Computed values

PBEsol predicts that Sn2Hg3Se5 (space group I4/mmm, tetragonal) (cell parameters taken from Pb3Sn2Se5) has an electronic density of states near the Fermi level (within about 0.2 eV) of 0.313 states/eV per atom.
r2SCAN+D3(BJ) gives C6H6N2OS2 (space group P21, monoclinic) (pressure: 0.5 GPa) a lattice constant a of 8.965 angstrom, a unit-cell edge length b of 4.617 angstrom, a unit-cell edge length c of 9.939 angstrom, a ρ_calc of 1.680 g/cm^3, a mean NN distance of 1.213 angstrom and a minimum first-shell distance around H of 1.012 angstrom.
PBEsol gives AlLiS2 (space group I-42d, tetragonal) a volume per atom of 20 Å^3/atom.
PBE0@PBE gives TaBiCa2O6 (space group Fm-3m, cubic) a calculated band-gap energy of 3.6 eV.